Calculated properties

When a fluorine-for-oxygen substitution (site 1 of 4) in magnesium monoxide (space group R-3m) (x_F = 12.5%) is calculated with PBEsol (remark: doubtful), the net spin moment of the cell is 0.100 μB and the largest spin moment on one atom is 0.014 μB.
We ran PBEsol on the neutral hydrogen interstitial in 2H-carborundum (space group P63mc) (periodic cell with 48 atoms) and found that its net spin moment of the cell is 1 μB.
We ran r2SCAN+D3(BJ) on Cl substituting for Se in ZrTiS3Se (space group P3m1) (1 in 4) (remark: doubtful: the moment doesn't fit the electron count, so bands are partly filled on this k-mesh) and found that its net spin moment of the cell is 0.772 μB and its largest spin moment on one atom is 0.242 μB.
When a neutral H interstitial in RbH (space group I4/mmm) (under -2% of biaxial strain in the (001) plane, 32-atom cell) is calculated with HSE06 (remark: doubtful), the net spin moment of the cell is 1 μB.